| Compound | Space group | Case | Functional | N(E) within ~0.2 eV of E$_{F}$ [states/eV per atom] | Strain energy [meV per atom] | Uniaxial normal stress (compression negative) [GPa] |
|---|---|---|---|---|---|---|
| Ti3AlC | Pm-3m | +0.75% uniaxial strain along [110] | PBEsol | 0.584 | 0.599 | 1.803 |